Simulation summary

A surface Al atom (bonded to 3 N, and to N of the adsorbate; 0.1 Å above the adsorbate-free surface's top heavy atom) beside intact adsorbed SiH3(NMe2) on clean AlN(10-10) (surface concentration Γ = 1.08 nm⁻²) was studied in r²SCAN ΔSCF on r²SCAN+rVV10 geometries (remark: its lab check passed, but had no case like this; at best metastable, as a reacted form is lower), where its binding energy offset of the aluminum 2p3/2 photoemission peak from the substrate's own peak equals 0.39 eV, its initial-state part of BE(Al 2p3/2) − BE(substrate Al 2p3/2) equals 0.31 eV and its screening component of the substrate-referenced aluminum 2p3/2 binding-energy shift equals 0.08 eV. Within r²SCAN on r²SCAN+rVV10 geometries, the reaction Si-O + NH3 → Si-NH2 + H-O of one molecule with one Si-O bond in ZrSiO4 (amorphous) (for a representative 1.68 Å bond between the Si under attack (bound to 4 O) and the leaving-group O (bound to 2 Si and 1 Zr, at 87° and 123° to the bond)) (remark: the same calculation in r2SCAN+rVV10 missed its lab check on reaction energies; a learned potential made the glass; other bonds change too; the search is unsure in glasses with a metal) is found to have an E(product) − E(empty glass) − E(free molecule) of 1.25 eV. A Hg atom occupying an In lattice site (HgIn) in cubic In2O3 (charge 0, spin 1/2, on the In site with 6 O at a mean 2.19 Å, about C2 symmetry, nucleus: In with 6 O at 2.12 to 2.23 Å, 2.23 Å from the atom with the most spin, mean of 2 alike) was studied in PBEsol on HSE06 geometries, where its quadrupolar coupling constant CQ of ¹¹⁵In equals 116 MHz and its net spin within the atom's Voronoi cell equals -0.002 electrons. solid Fe(tBu-amd)2 (molecular crystal, space group Aea2, 2 formula units per primitive cell) was studied in rev-vdW-DF2 (remark: this method missed its lab check on differences between like compounds; melting and decomposition are ignored; this method overstates metal-organics' vapor pressures, on average over tenfold; a very soft mode may overstate the entropy and pressure; this functional's sublimation energies depend on the pseudopotentials), where its log10 of the vapor pressure in Pa at 50 °C equals -0.2. gaseous GeHMe3 (name: trimethylgermane) was studied in binary-encounter-Bethe (BEB) theory on G0W0 levels//ωB97X-D3(BJ) (remark: not checked against measurements), where its Maxwellian-averaged ionization rate coefficient at an electron temperature of 2 eV equals 2.8e-16 m³/s, its Maxwellian-averaged ionization rate coefficient at an electron temperature of 3 eV equals 2.6e-15 m³/s, its Maxwellian-averaged ionization rate coefficient at an electron temperature of 5 eV equals 1.8e-14 m³/s and its Maxwellian-averaged ionization rate coefficient at an electron temperature of 10 eV equals 9.8e-14 m³/s. Within DD-PBE0 on HSE06 geometries, a Li atom occupying a Ga lattice site paired with an Al atom occupying a Ga lattice site (LiGa–AlGa) in wurtzite GaN (charge -1, spin 1/2, about C1 symmetry, nucleus: Ga with 4 N at 1.93 to 1.97 Å, 1.94 Å from the atom with the most spin) is found to have a ⁶⁹Ga quadrupole coupling constant of 15.5 MHz and a net spin within the atom's Voronoi cell of -0.005 electrons. Within PBE0-D3(BJ)/SMD//B3LYP-D4 with no outer waters, the aqueous conversion of [Co(CH2N5)(CH3N5)(OH)(H2O)3]⁺ (octahedral, singlet, ligand bound by 2 ring N, protonated at ring N) to [Co(CH2N5)2(H2O)4]⁺ (octahedral, singlet, ligand bound by 2 ring N) (balanced by liquid water; ligand, in any protonation state: 5-aminotetrazolate) (remark: not checked against measurements) is found to have a ΔG°(25 °C) of 22.3 kJ mol⁻¹. Within rev-vdW-DF2, the reaction Ti(CH2)(CH3)Cp2* → Ti(CH3)Cp2* + CH2* on Si/Ti-terminated C54-TiSi2(131) (axes a < b < c) (remark: a lower path, on which other bonds change too, may exist) is found to have a dTS(Ti-C), breaking bond of 2.96 angstrom, a magnitude of the imaginary frequency at the transition state in the rigid-slab approximation of 128 cm^-1, a q_ads(TS), net Bader charge of -2.27 e and a ZPE difference between transition state and initial state of 0.04 eV. Within rev-vdW-DF2, the band of the antisymmetric W-C stretch of C bonded to O and W (one mode per cell) at the reacting site before the step W(CO)5* → W(CO)4* + CO* (earlier: W(CO)6 dissociates at its bond to CO) on bare Ru(0001) (1.0 nm² cell) (remark: not checked against measurements) is found to have a per-cell infrared absorption intensity for light polarized normal to the surface of 0.0 km/mol. Within DFT (r2SCAN), N on O's site next to N on O's site in monoclinic ZrO2 (space group P21/c) (charge +2, at a 3-fold site of O, C1 symmetry, local vibrational mode: the only one, mainly a stretch of N-N) (remark: its lab check passed, but had no case like this; the ground state's spin is unsure) is found to have a Δω_harm (¹⁴N → ¹⁵N at both defect N sites) of -49.3 cm^-1. The etch step (*Ge)GeI3 + I2(g) → *GeI + GeI4(g) (I2 breaking the last Ge-Ge back bond; once the site has reacted with 2 HI) on Ge(111) with a full layer of H, one on each top Ge atom (surface unit cell of 1.25 nm²) was studied in rev-vdW-DF2//r²SCAN+rVV10 (remark: not checked against measurements), where its initial-state adsorption energy E_ads (negative values indicate binding) equals -0.61 eV and its reaction energy ΔE = E(separated products) − E(separated reactants) equals -0.91 eV. The reaction SiCl4(g) → SiCl3* + Cl* (dissociative adsorption) at two neighbouring top atoms (bare Si and bare Si) on otherwise H-covered 4H-SiC(0001) (surface cell area 0.98 nm²) was studied in HSE06-D3(BJ)//r²SCAN+rVV10 (remark: not checked against measurements; its electronic state is in doubt), where its energy change on going from the separated reactants to the product equals -3.21 eV. Si on Ga's site with added H near the interface of Al2SiO5 on GaN(0001) (interface 1 (Al2SiO5 on Ga-polar GaN(0001)), 3.5 Å into the GaN) was studied in hybrid DFT (HSE06) (remark: one site in one model; the passivant doesn't stay bonded at the defect), where its total spin magnetic moment (q = +1) equals 1 μB and its Hirshfeld spin on the main spin-bearing atom, H, q = +1 equals 0.34 μB. Within DFT (PBEsol), perovskite CaTiO3 with 1 Sr for Ca and 1 Hf for Ti in 8 formula units (one quasi-random cell, stress-free, space group P1) (remark: not checked against measurements) is found to have a minimum Γ-point optical phonon wavenumber (40-atom cell, without LO/TO splitting) of 69 cm^-1 and a highest optical phonon frequency at q = 0 (40-atom cell, no non-analytical correction) of 812 cm^-1. Within rev-vdW-DF2, a bilayer of SnSSe (S-Sn-Se from the bottom) sliding from AbC AcB to AbC BaC stacking (registry given bottom first, anions in caps) (remark: not checked against measurements; sensitive to the choice of valence shells) is found to have a work of separation of the AbC BaC stacked bilayer of 18.21 meV Å⁻², a sliding barrier out of AbC BaC stacking of 27.62 meV per unit cell, a sliding energy barrier per unit area, starting from AbC BaC stacking of 2.258 meV Å⁻², a sliding barrier out of AbC AcB stacking of 16.76 meV per unit cell and a max. interlayer shear stress τ_max leaving AbC BaC stacking order of 502 MPa. A vacancy on the Rh sublattice paired with an interstitial C atom (V(Rh)–C(i)) in cubic RhSi (space group P213, cubic) (in a hole beside the vacant site) was studied in PBEsol + defect scattering theory (remark: not checked against measurements; only the initial slope, as a whole at.% may add far less), where its Δρ0/c in the dilute limit equals 616 μΩ cm per at.%. Within hybrid DFT (HSE06), a Pd atom occupying a Si lattice site (PdSi) in zinc-blende Si0.5Ge0.5 (space group F-43m, cubic) (an ordered alloy, charge -1, spin 1/2, about C1 symmetry, nucleus: Si with 4 Ge at 2.39 to 2.41 Å, 3.91 Å from the atom with the most spin) (remark: not the lowest state that a search found; the ground state is unsure; sensitive to the k-mesh) is found to have a net spin within the atom's Voronoi cell of 0.028 electrons, a s-orbital spin population in the atom's PAW sphere of 0.003 electrons, a PAW-sphere p spin population of the atom of 0.009 electrons and a d-projected spin magnetization within the atom's PAW sphere of 0.001 electrons. The reaction Si-O + HBr → Si-Br + H-O of one molecule with one Si-O bond in amorphous Si40O40N18C10H14 cell representing SiOCN with 11 at.% H (attack on the Si of an SiO4 unit at one 1.63 Å bond chosen for a low saddle point, leaving O shared by 2 Si with a bridging angle of 144°) was studied in PBE0-D3(BJ) on r²SCAN+rVV10 geometries (remark: the glass is a bond-switching model), where its calculated HOMO–LUMO gap at Γ of the initial molecule-free cell equals 6.46 eV, its calculated zone-center band gap of the supercell with the intact molecule next to the reaction site equals 6.47 eV, its calculated transition-state band gap at Γ equals 5.84 eV and its calculated zone-center band gap of the reacted supercell equals 6.44 eV. Within rev-vdW-DF2 with HSE06 band edges, an interstitial N atom (N(i)) in hafnon (HfO4Si) (atoms exchanged with reservoirs of the pure elements) (remark: a lower state may be missing; not checked against measurements) is found to have a defect formation energy at mid-gap of 4.72 eV and a preferred defect charge q with the electron chemical potential at mid-gap of -1 e. An In atom (neighbours O at 2.13, 2.17, 2.20, 2.34 and 2.42 Å; H at 1.80 Å; nearest metal In at 3.23 Å; 1.8 Å from the defect) at an O vacancy holding two H (charge 0; as two H on metals; the missing O was bonded to 3 In; nearest metals In at 2.0 Å, In at 2.3 Å, In at 2.5 Å, Zn at 2.9 Å and In at 3.4 Å) in amorphous In-Zn-O with In:Zn = 5:1 was studied in LAK on r²SCAN geometries (remark: such values missed their lab check, which had only other elements; a learned potential made the glass), where its indium-115 quadrupolar coupling C_Q equals 334 MHz and its η (EFG) equals 0.49. Within DFT (r2SCAN), W substituting for Ni at the (101) twin boundary in MnP-type NiSi (substituting for Ni 1.8 Å from the boundary plane, one solute atom per 1.01 nm²) (remark: not checked against measurements) is found to have an E_seg relative to a substitutional site in bulk NiSi (negative if bound) of -0.21 eV. Within PBEsol ΔSCF on r²SCAN+rVV10 geometries, a surface O atom (bonded to 2 Hf, and to Si of the adsorbate; 0.4 Å below the adsorbate-free surface's top heavy atom) beside reacted SiMe3Cl (split into C3H9Si (on O) and Cl (on Hf)) on clean amorphous HfO2 (surface concentration Γ = 0.84 nm⁻²) (remark: its lab check passed, but had no case like this; one small patch, and a learned potential made the glass; other products may be lower) is found to have an EB(O 1s) (adsorbate-free surface E_vac = 0, calibrated to one experimental line) of 536.33 eV and a binding energy offset of the oxygen 1s photoemission peak from the substrate's own peak of 0.55 eV. An added O atom (bonded to 2 Si at 1.59 to 1.73 Å with an angle of 148°; 1.6 Å into the amorphous SiO2 from the interface) at interstitial O (charge -2; 1.6 Å into the amorphous SiO2 from the interface) in a stack of SiO2 on InGaZnO4 (both amorphous) was studied in HSE06 ΔSCF (remark: atoms' shifts narrowly missed their lab check; one small model of the interface; includes a wider rearrangement of the stack; atoms move off their sites; includes this model's interface dipole), where its O 1s BE shift (reference: mean peak position inside the amorphous InGaZnO4, defect absent) equals -0.19 eV. An O atom (bonded to 1 In and 2 Ga; 3.02 Å from the defect) at interstitial H (charge +1; as a hydroxyl; nearest metals Ga at 2.5 Å, Ga at 2.7 Å, Ga at 2.7 Å, In at 2.7 Å and Ga at 3.3 Å) in amorphous In-Ga-O with In:Ga = 1:2 was studied in DFT (r2SCAN) (remark: such values missed their lab check; a learned potential made the glass), where its ¹⁷O quadrupolar coupling constant C_Q equals 3.75 MHz and its η (EFG) equals 0.76.